Simulation summary

| Formula | Symmetry | Functional | Result |
|---|---|---|---|
| MnCuCl6 | C2/m | r2SCAN+U+rVV10 | site moments (Cu) -0.58 μB; site moments (Mn) 3.15 μB |
| PuUY2O8 | Pmmm | r2SCAN+U | energy above hull 8 meV/atom; density 8.61 g/cm³ |